First-principles data

compound & symmetry & system & method & remark & result \\
\hline
(110)-oriented Mn2CrC surface & Cmcm, No. 63 & 10.1 Å film & DFT-r2SCAN & doubtful & density of states within about 0.2 eV of the Fermi level 0.657 states/eV per atom; spin polarisation near the Fermi level 12.10 %; largest spin moment on one atom 3.819 μB \\
Ta4Mo & R-3m & (0001) surface, 4.7 Å film & MS0 & - & density of states within about 0.2 eV of the Fermi level 1.065 states/eV per atom \\
(100)-oriented VNb2Si2 surface & P4/mbm, No. 127 & 13.0 Å film & DFT-r2SCAN & - & density of states within about 0.2 eV of the Fermi level 0.626 states/eV per atom \\
(010)-oriented Zr5CaN6 surface & C2/m, No. 12 & 14.6 Å film & HISS & - & density of states within about 0.2 eV of the Fermi level 0.254 states/eV per atom \\
RhAu8 & I4/mmm & - & vdW-DF3-opt1 & - & density of states within about 0.2 eV of the Fermi level 0.507 states/eV per atom \\
(10-10)-oriented Zn2IrSr surface & P63/mmc, No. 194 & 11.2 Å film & DFT-r2SCAN & - & density of states within about 0.2 eV of the Fermi level 0.387 states/eV per atom \\
(100)-oriented AlAg3 surface & C2/m, No. 12 & 8.0 Å film & DFT-r2SCAN & doubtful: the cells may differ in a second way, such as a distortion that only some of them made, so their differences needn't come from the stated change & density of states within about 0.2 eV of the Fermi level 0.338 states/eV per atom \\
(110)-oriented AlNi2Mg surface & Fm-3m, No. 225 & 8.3 Å film & DFT-HSE06 & - & density of states within about 0.2 eV of the Fermi level 0.355 states/eV per atom \\
(110)-oriented Cr4V5 surface & I4/mmm, No. 139 & 6.1 Å film & HSEsol & - & density of states within about 0.2 eV of the Fermi level 0.747 states/eV per atom \\
(100)-oriented In4SbTe3 surface & I4/mmm, No. 139 & 9.2 Å film & r2SCAN+SOC & doubtful & density of states within about 0.2 eV of the Fermi level 0.358 states/eV per atom \\
LaZn5Ga2 & Immm & - & DFT-HSE06 & - & density of states within about 0.2 eV of the Fermi level 0.243 states/eV per atom \\
GaCo4Sc5 & P4/mmm, No. 123 & - & HSEsol & - & density of states within about 0.2 eV of the Fermi level 0.311 states/eV per atom; spin polarisation near the Fermi level 1.85 %; largest spin moment on one atom 1.538 μB \\
Ga2In3Te5 & I4/mmm, No. 139 & - & DFT-r2SCAN & - & density of states within about 0.2 eV of the Fermi level 0.409 states/eV per atom \\
(10-10)-oriented Al3IrCa3Si2 surface & P-62m, No. 189 & 11.8 Å film & r2SCAN+rVV10 & - & density of states within about 0.2 eV of the Fermi level 0.567 states/eV per atom \\
(110)-oriented Ti4HfN5 surface & I4/mmm, No. 139 & 4.3 Å film & DFT-HSE06 & doubtful & density of states within about 0.2 eV of the Fermi level 0.387 states/eV per atom \\
(110)-oriented inverse Heusler CoMn2Sb surface & - & 4.2 Å film & DFT-HSE06 & - & density of states within about 0.2 eV of the Fermi level 0.260 states/eV per atom; spin polarisation near the Fermi level -12.99 %; largest spin moment on one atom 4.120 μB \\